Calculated properties

When HfZrCl8 (P2, no. 3) is calculated with SevenNet-l3i5+D3(BJ) (machine-learned potential), the B0 is 12 GPa. We ran DFT (PBEsol) on Cd4S2SeTe (R3m, no. 160) and found that its B0 is 52 GPa. We ran DFT (PBEsol) on Cd4S3Te (Pmm2, no. 25) and found that its B0 is 56 GPa. We ran DFT-LDA on Cd4Zn2SeSTe4 (C2, no. 5) and found that its B0 is 54 GPa. We ran PET-OMAD-S+D3(BJ) (machine-learned potential) on Y2Sc4InGaN8 (Pm) and found that its B0 is 196 GPa. We ran GFN1-xTB (tight binding) on SnGeSi18 (Cm, no. 8) and found that its B0 is 81 GPa. When CdMgZn2Se2Te2 (Cmm2, no. 35) is calculated with PET-OMAD-S+D3(BJ) (machine-learned potential), the B0 is 52 GPa. We ran PET-OMat-S+D3(BJ) (machine-learned potential) on HfSnS2Se2 (Pm, no. 6) and found that its B0 is 33 GPa. We ran r2SCAN meta-GGA on AlGaPSb (Pm, no. 6) and found that its B0 is 67 GPa. We ran DFT (PBEsol) on rock-salt AlAs (Fm-3m) and found that its B0 is 89 GPa. As measured, AlAs (zincblende, F-43m) has a bulk modulus of 74 GPa. When InAlO3 (R32, no. 155) is calculated with DFT (PBEsol), the B0 is 201 GPa. When Cd2ZnHgTe4 (Cm) is calculated with DFT (PBEsol), the B0 is 43 GPa. When InGaC3N6 (R3c, no. 161) is calculated with PET-MAD-S 1.6 (machine-learned potential), the B0 is 82 GPa. When LaScNb2O8 (C2, no. 5) is calculated with DFT-LDA, the B0 is 167 GPa. When Au2CuSn3 (P-3m1) is calculated with PET-OMAD-S (machine-learned potential), the B0 is 85 GPa. We ran SevenNet-0+D3(BJ) (machine-learned potential) on KRb3Ni2O4 (Amm2, no. 38) and found that its B0 is 28 GPa. We ran MACE-MPA-0 (machine-learned potential) on beta-W-type Nb3In and found that its B0 is 115 GPa. When In5AlAs6 (Cm, no. 8) is calculated with PET-MAD-S 1.6+D3(BJ) (machine-learned potential), the B0 is 60 GPa. We ran PET-OMat-S (machine-learned potential) on MgHg3Ge2Se8 (C2) and found that its B0 is 27 GPa. When Co3Ni4Cu3 (P3m1) is calculated with PET-OMat-S (machine-learned potential), the B0 is 177 GPa. We ran EAM (force field) on Fe3CoPdNi (Amm2, no. 38) and found that its B0 is 146 GPa. We ran PET-OMat-S (machine-learned potential) on MoIrO4 (P2_1/c, no. 14) and found that its B0 is 221 GPa. We ran PET-OMat-S (machine-learned potential) on TiW3Al2C2 (P3m1, no. 156) and found that its B0 is 184 GPa. We ran PET-OMat-S (machine-learned potential) on Zr3SiC4 (P6_3mc, no. 186) and found that its B0 is 162 GPa.